DFT (r2SCAN) predicts that an O atom (bonded to 4 Zn; 3.41 Å from the defect) at an O vacancy holding one H (charge +1; as H on metal; the missing O was bonded to 2 In and 2 Zn; nearest metals Zn at 2.0 Å, In at 2.3 Å, In at 2.3 Å, Zn at 3.0 Å and Zn at 3.1 Å) in amorphous In-Ga-Zn oxide (In:Ga:Zn = 2:1:3) (remark: not checked against measurements; a learned potential made the glass; without the cell's charged background, about 0.2 eV higher per unit of positive charge; with the core hole its sign may differ) has an O 1s binding energy shift in the initial-state approximation, relative to the O mean in the pristine film of 0.59 eV and an initial-state oxygen 1s core-electron binding energy minus that of the same atom without the defect of 0.13 eV.